Computed values

AlCTi$_2$ MAX phase (No. 194), neutral missing Al atom, 32-site supercell by DFT-PBE -> density of states N(E) averaged over approximately E$_F$ ± 0.4 eV 0.505 states/eV per atom
laitakarite (Bi$_4$Se$_3$) (No. 166), neutral missing Bi atom (next to 6 Se), 28-site supercell by HSE03 (remark: doubtful) -> net spin magnetisation per cell 0.231 μB, largest local spin magnetic moment μ$_{spin}$ 0.019 μB
FeAl, (110) film, about 8 Å thick, with V for the outermost Al by DFT (LDA) (remark: doubtful) -> electron work function 4.97 eV
ClINiO$_8$ (No. 146) by r2SCAN+rVV10 -> conduction-band effective mass 0.78 mₑ
Cd$_3$Pb$_3$SSe$_2$Te$_3$ (No. 8) by DFT-PBE -> V/N 28.7 Å3/atom
Cl$_3$Zr (No. 193), Ta incorporated on the Zr sublattice, 1 of 6 replaced by vdW-DF (remark: doubtful: it includes the strain energy of another functional's geometry) -> energy of substitution 3.10 eV
CNNb$_2$ (No. 164), neutral N interstitial, 36-site supercell by DFT-PBEsol -> maximum host-atom displacement 0.600 Å
CoCuNi (No. 107), (110) slab, 5.2 Å thin film by EAM (force field) -> surface energy σ 1.81 J/m2